* asymmetric Σ75 CSL boundary (3 -4 0)/(2 -11 10) (52.2°) with S solute atoms in BCC Mo, lowest arrangement found, 5.37 solute atoms per nm²: RPBE (remark: not checked against measurements; the solute changed the boundary's structure; a lower structure may exist) average segregation energy per solute atom (reference: most stable site in bulk Mo, negative if bound) -2.39 eV